Calculated properties

With HISS, we obtain for the (010) facet of In₂AlSb₃ (Cmc2₁) (9.1 Å film) (remark: doubtful: it includes the strain energy of another functional's geometry) a surface energy of 0.30 J/m^2.